A sheet of WSeTe [P-3m1] (2 layers) was studied in rSCAN, where its ionization potential (IP) equals 4.30 eV.
A two-dimensional (2D) nanosheet of 6H-CdI₂ [No. 164] (4-layer stack) was studied in PBE+D3(BJ), where its ionization potential (IP) equals 6.23 eV.
Experiment gives SiO2 (amorphous) an ionisation energy of 9.4 eV. the beta-cristobalite SiO₂(110) surface [No. 122] (5.3 Å thick film) was studied in HSEsol, where its ionization potential (IP) equals 8.81 eV.
Within PBE, the Mg1 O2 Sr1(001) surface [No. 62] (5.7 Å thick film) is found to have an ionization potential (IP) of 5.19 eV.
Within PBEsol, the (11-20) surface of In2PBi [R3m] (6.6 Å film) is found to have an ionization potential (IP) of 4.61 eV.
A two-dimensional (2D) nanosheet of α-V₂O₅ [No. 59] (thickness 1 layer) was studied in r2SCAN+D3(BJ), where its ionization potential (IP) equals 9.18 eV.
Within PBE, the Al1 As1 Ga3 P3(112̄0) surface [No. 160] (3.9 Å thick film) is found to have an ionization potential (IP) of 5.49 eV.
Within HSE06, the O4 Ti1 Zr1(100) surface [No. 31] (3.9 Å thick film) is found to have an ionization potential (IP) of 8.66 eV.